DFT results

At the r²SCAN+rVV10 level, the ligand transfer F* + AlH(CH3)2 → H* + AlF(CH3)2, which hands H to a top Al atom (originally bonded to 2 O and 2 F) on fluorinated α-Al2O3(0001) with 10.2 F/nm² (1.37 nm² cell) (remark: the saddle may be that of another motion; the starting site has a lower form) shows an interatomic H-Al distance in the activated complex (bond made by the reaction) of 1.59 Å, an interatomic Al-F distance in the activated complex (bond made by the reaction) of 1.76 Å, an interatomic Al-H distance in the activated complex (bond cleaved by the reaction) of 2.72 Å, an interatomic F-Al distance in the activated complex (bond cleaved by the reaction) of 1.85 Å and a lower bound on the imaginary frequency of the transition state of 59 cm⁻¹.